Computed values

hydroxylated m-HfO2(001) surface at a bridging OH coverage of 7.6 nm⁻², band of the antisymmetric Hf-O stretch of O bonded to three Hf (the 2nd highest in wavenumber of 3 such; one mode per cell) at the reacting site after the step O-H* + O-HfCl3* → (O)2HfCl2* + HCl (earlier: HfCl4 binds at O-H and loses Cl as HCl; one surface proton had also moved), 1.1 nm² cell by r2SCAN+rVV10 (remark: such values missed their lab check in r2SCAN+rVV10; the product may have lower forms) => wave number (harmonic) 642 cm-1
bare anatase TiO2(101), ordered monolayer of the phosphonic acid C6H6F9O3P (R-PO(OH)2 → RPO3H* + H*, R = 1H,1H,2H,2H-perfluorohexyl, H* on a surface anion), 2.07 molecules per nm², 2 per cell by BEEF-vdW on rev-vdW-DF2 geometries (remark: not checked against measurements) => grafting energy per molecule from the vapour onto the ungrafted surface (favourable when negative) -2.10 eV
α-cristobalite SiO2(101) with an F coverage of 4.9 nm⁻², ligand transfer F* + SnCl2 → Cl* + SnFCl, which hands Cl to a top Si atom (originally bonded to 3 O and 1 F), 1.63 nm² cell by r2SCAN+rVV10 => length of the newly formed Cl-Si bond in the product 2.01 Å
V_O + Cl near the interface of a-HfO2 on a-SiO2, 5.5 Å into the amorphous HfO2 from interface 1 by r2SCAN (remark: one site in one model; the glass itself may hold the carrier; the same calculation in HSE06 missed its lab check) => trap energy E_T − E_V for the +1/0 transition, with respect to the a-HfO2 valence band 4.09 eV
polar orthorhombic ZrO2 (space group 29) with cation-site In at 6.25% and compensating O vacancies on 1.56% of the O sublattice, clamped to the polar phase's (111) plane at -2% biaxial strain, in its own lowest orientation, one quasi-random Zr30In2O63 cell by HSE06 on r2SCAN+rVV10 geometries (remark: not checked against measurements) => highest occupied electronic level measured from that of the polar Pca2_1 film, with energies lined up at the anions 0.00 eV, conduction-band offset relative to the polar Pca21 film (anion-aligned) -0.01 eV
polar orthorhombic (Pca21) ZrO2 with La on 12.5% of the cation sites and Mo on 6.25% of the cation sites, stress-free, one quasi-random Zr26La4Mo2O64 cell, single domain, axis 1 the long one and 3 along the polarization as counted from fluorite by r2SCAN+rVV10 (remark: not checked against measurements) => piezoelectric tensor element e33 -2.16 C/m², piezoelectric tensor element e31 -2.32 C/m², piezoelectric tensor element e32 -1.67 C/m², piezoelectric tensor element e15 -0.18 C/m², piezoelectric tensor element e24 0.76 C/m²
amorphous In-Ga-O with In:Ga = 1:1, O atom (bonded to 2 In and 1 Ga; 3.52 Å from the defect) at interstitial H (charge -1; as a hydroxyl; nearest metals Ga at 2.6 Å, In at 2.7 Å, In at 2.9 Å, In at 2.9 Å and Ga at 2.9 Å) by r2SCAN (remark: not checked against measurements; a learned potential made the glass; metals trap two of the electrons, and in HSE06 such forms are almost never as stable as charge +1; without the cell's charged background, about 0.2 eV higher per unit of positive charge; with the core hole its sign may differ) => initial-state ΔBE(O 1s) vs. the O mean in the defect-free film -0.24 eV, initial-state O 1s core-level binding energy shift relative to the same atom in the defect-free structure 0.03 eV
AlN [F-43m, No. 216], in shear on (111) along [-1-12], other stresses relaxed by RPBE => true shear stress at a shear strain of 1.4% 1.21 GPa, true shear stress at a shear strain of 3.5% 3.19 GPa, true shear stress at a shear strain of 7% 6.88 GPa, true shear stress at a shear strain of 10.5% 11.0 GPa, true shear stress at a shear strain of 14% 15.4 GPa, true shear stress at a shear strain of 17.5% 19.8 GPa